Within B2GP-PLYP-D3(BJ)//ωB97X-D3(BJ), the reaction SbFBr(g) → SbBr(g) + F(g) (remark: not checked against measurements) is found to have an energy required to break the bond at T = 0 K of 4.28 eV.
The reaction [C6H13S]* + MoCl5 → Cl* + [C6H13S]MoCl4 at a full inhibitor layer of hexanethiol (bound by HexSH + OH* → C6H13S* + H2O; 4.5 per nm²), less one molecule per cell, on amorphous Al2O3 film surface with an areal OH density of 7.2/nm² (in-plane cell area 1.11 nm², pressure of the gas 10 Pa) was studied in transition-state theory on r2SCAN+rVV10 (remark: not checked against measurements; a higher saddle may lie on the way; from a constrained structure, not a true saddle; in the adsorbed product the ligand only bridges to the surface; one patch of a glass that a learned potential made; the products lie above the transition state; the slab has a lower form; the top may be a constrained point on the way into the layer; with estimated vibrations), where its log10 of the reverse rate constant in s⁻¹ at 400 °C equals 5.2.
Within transition-state theory on ωB97M-V//r2SCAN+rVV10 with a CCSD(T) cluster correction, the etch step (*O)2Si(OH)2 + H2O(g) + H2O(g) → (*O)Si(OH)3 + *OH + H2O(g) (H2O breaking the Si-O back bond, with a second H2O as the proton's relay; once the site has reacted with 1 H2O) on hydroxylated α-cristobalite SiO2(101) surface with a single-silanol density of 4.9 OH/nm² (surface unit cell of 1.63 nm²) (remark: r2SCAN+rVV10 missed its lab check on barriers; a higher saddle may lie on the way) is found to have a log10 k_ads→TS (s⁻¹) at 25 °C, adsorbed state as reactant of -10.5, a log10 k_ads→TS (s⁻¹) at 250 °C, adsorbed state as reactant of -1.0 and a log10 k_ads→TS (s⁻¹) at 600 °C, adsorbed state as reactant of 4.1.
Within ωB97M-V/C-PCM//B3LYP-D4, the aqueous reaction H2O + Nb(O)(OH)2(ONb(O)(OH)2) → Nb(O)(OH)3 + Nb(O)(OH)3 (undissociated molecules at 1 mol/L in pure water, no explicit solvent) (remark: checked against only a few measurements) is found to have a reaction free energy at 25 °C of 4.9 kJ/mol.